First-principles data

SrCaHf₂N₄ (No. 99)
functional: GGA-PBEsol
lowest ω_opt(Γ) (< 0 if imaginary): -74.76 cm^-1
relative permittivity εr (electronic contribution, averaged over directions): 6.830
mean long-wavelength refractive index: 2.613
extraordinary minus ordinary refractive index: 0.012

Mn₂FeCoAl₈ (No. 139)
functional: r²SCAN
remark: doubtful
cell volume per atom: 13 Å^3/atom

Sc₂HfO (No. 65)
functional: r2SCAN+rVV10
near-Fermi-level density of states (DOS, window half-width ≈ 0.2 eV): 0.726 states/eV per atom
average band velocity magnitude at EF: 3.384 10⁵ m/s

InB₄P₅ (No. 160)
functional: HSE
near-Fermi-level density of states (DOS, window half-width ≈ 0.2 eV): 0.096 states/eV per atom

BeCdGe₂P₄ (No. 82)
functional: PET-OMAD-S (machine-learned potential)
remark: without LO-TO splitting
highest Γ-point phonon frequency: 540 cm^-1

Y₂Ni₂Si (No. 71)
functional: LDA
near-Fermi-level density of states (DOS, window half-width ≈ 0.2 eV): 0.727 states/eV per atom

CsBeCl₃ (No. 36)
functional: HSE
computed VBM–CBM gap: 6.9 eV

KHCl2 (R-3m)
functional: r²SCAN
conduction-band effective mass: 0.52 m₀

Al₄N₃P (No. 215)
functional: AM05
cell volume per atom: 13 Å^3/atom

BaSrMn₂Sn₂Sb₂ (No. 38)
functional: vdW-DF-cx
remark: doubtful: it includes the strain energy of another functional's geometry
mixing enthalpy with respect to Cmcm BaMnSnSb and Cmcm SrMnSnSb: 3.645 meV atom⁻¹

BaPt₄Au (No. 187)
functional: HSE
bulk modulus K: 147 GPa

Sn₂Ge₃SeTe₄ (No. 160), ε_biax = -0.8% in the (112̄0) plane
functional: rVV10
remark: without LO-TO splitting
highest Γ-point phonon frequency: 163 cm^-1

SrYAl4 (I-4m2)
functional: GGA-PBEsol
c33: 132.2 GPa
c44: 38.13 GPa
polycrystalline Poisson's ratio ν (Hill average): 0.267
polycrystalline longitudinal sound velocity: 5.564 km/s
transverse acoustic velocity vT in polycrystalline form: 3.139 km/s
Debye temperature (elastic): 359.8 K

Sr₂MnSnO₆ (No. 87), ε_biax = +2.4% in the (001) plane
functional: r2SCAN+rVV10
magnetic moment per atom: 0.3 Bohr magnetons per atom

MgZnSSe (No. 115), ε_biax = +3% in the (001) plane
functional: LDA+SOC
computed VBM–CBM gap: 1.7 eV

Sr2CN2F2 (P-3m1), +1% uniaxial strain along [1-100]
functional: optPBE-vdW
energy difference ΔE with respect to the unstrained lattice: 0.279 meV atom⁻¹
uniaxial tensile stress (negative in compression): 0.658 GPa